Simulation summary

According to HISS, an N vacancy near the pseudomorphic Al₀.₅Ga₀.₅N/GaN(0001) interface (interface 1: Ga-polar GaN(0001) in contact with Al₀.₅Ga₀.₅N, site 6.0 Å into Al₀.₅Ga₀.₅N with 2 Al and 2 Ga neighbours) (remark: one site in one model; the same calculation in HSE06 missed its lab check) has an energy of the +3/+1 transition level relative to the valence-band edge of GaN of 1.14 eV and an energy of the +1/0 transition level relative to the valence-band edge of GaN of 3.88 eV.
According to TASK, a Ga vacancy near the interface between SiO₂ and GaN(1-100) (d = 4.3 Å from interface 2 into GaN, NN: 4 N) (remark: one site in one model; a metastable level in HSE06; the defect moves or rebonds away from this site; not converged with the cell's size; the same calculation in HSE06 missed its lab check) has an energy of the +3/+2 transition level relative to the valence-band edge of GaN of 0.74 eV and an energy of the +2/+1 transition level relative to the valence-band edge of GaN of 0.41 eV.
According to r²SCAN, a V_N–F complex near the Si₃N₄/polar GaN interface (5.1 Å deep in a-Si₃N₄ on Ga-face GaN (0001), interface 1) (remark: one site in one model; one charge is only metastable; includes a wider rearrangement of the stack; the same calculation in HSE06 missed its lab check) has an energy of the +2/0 transition level relative to the valence-band edge of GaN of 2.51 eV.
According to r²SCAN, a near-interface interstitial O atom in the Al₂O₃-on-GaN(0001) stack (2.2 Å into the GaN from interface 1, the Ga face, (0001), of GaN against Al2O3, bonded to 4 Ga at charge +2, bonded to 3 Ga at charge -2) (remark: one site in one model; includes a wider rearrangement of the stack; the defect moves or rebonds away from this site; its depth differs with its charge; the same calculation in HSE06 missed its lab check) has an energy of the +2/+1 transition level relative to the valence-band edge of GaN of 0.46 eV and an energy of the +1/0 transition level relative to the valence-band edge of GaN of 1.39 eV.
At the r²SCAN level, an N vacancy with added 2 F near the interface of HfO2 on GaN(0001) (1.5 Å into the GaN from interface 1, the Ga face, (0001), of GaN against HfO2) (remark: one site in one model; a metastable level in HSE06; the same calculation in HSE06 missed its lab check) shows an energy of the 0/-1 transition level relative to the valence-band edge of GaN of 2.25 eV.
At the HSE06 level, a Ga vacancy near the interface of Al2SiO5 on GaN(0001) (6.1 Å into the GaN from interface 1, the Ga face, (0001), of GaN against Al2SiO5, at a site bonded to 4 N) (remark: one site in one model; this method missed its lab check) shows an energy of the 0/-1 transition level relative to the valence-band edge of GaN of 1.41 eV, a trap depth below the GaN conduction band edge, 0/-1 transition of 1.80 eV, a (0/-1) charge transition level above the VBM of amorphous Al₂SiO₅ of 2.20 eV, a (0/-1) charge transition level below the CBM of amorphous Al₂SiO₅ of 3.52 eV, an energy of the -1/-2 transition level relative to the valence-band edge of GaN of 1.84 eV and a trap depth below the GaN conduction band edge, -1/-2 transition of 1.37 eV.
According to r²SCAN, Si on Ga's site with added H near the interface of pseudomorphic Al0.25Ga0.75N on GaN(0001) (4.2 Å into the Al0.25Ga0.75N from interface 1, the Ga face, (0001), of GaN against Al0.25Ga0.75N) (remark: one site in one model; a metastable level in HSE06; the passivant doesn't stay bonded at the defect; the same calculation in HSE06 missed its lab check) has an energy of the +1/0 transition level relative to the valence-band edge of GaN of 0.84 eV.